DFT results

Formula & Symmetry & Functional & Net moment [μB per atom] \\
\hline
AlMn3Ti2 & P4/mmm, No. 123 & r2SCAN & 0.00 \\
RuRhBiO6 & P42nm, No. 102 & r2SCAN & 0.00 \\
FeLi3Na2O4 & Pnnm, No. 58 & r2SCAN+U & 0.00 \\
AlCrMg14 & P-6m2, No. 187 & r2SCAN & 0.00 \\
RuRbS2 & C2/c, No. 15 & r2SCAN+rVV10 & 0.00 \\
Mn5MgO8 & I-4m2, No. 119 & r2SCAN+U & 0.36 \\
Cu4HfY & P4/mmm, No. 123 & r2SCAN & 0.00 \\
AlMg2La5 & I4/mmm, No. 139 & r2SCAN & 0.00 \\